First-principles data

At the HSE06 level, the lithium cadmium tin antimonide Li6Cd5SnSb4 in P1 shows a calculated E_g of 0.9 eV.

According to HSE06, the calcium selenide CaSe2 in Pa-3 has a calculated E_g of 3.1 eV.

At the r²SCAN level, the neodymium gadolinium oxide NdGdO3 in Pna21 (remark: 4f levels left out) shows a calculated E_g of 4.6 eV.

According to DD-RSH-CAM with spin-orbit coupling, KNaCuAsO4 in I-4 has a calculated E_g of 4.8 eV.

According to HSE06, AgCuGeSe3 in Cc has a calculated E_g of 0.5 eV.

According to PBEsol, the lithium aluminum carbide LiAl2C2 in P-3m1 has a calculated E_g of 0.0 eV.

According to HSE06, the gadolinium ruthenium antimonide GdRu2Sb in Fm-3m has a calculated E_g of 0.2 eV.

According to r²SCAN, the strontium aluminum iridium oxide Sr2AlIrO6 in Fm-3m has a calculated E_g of 0.0 eV.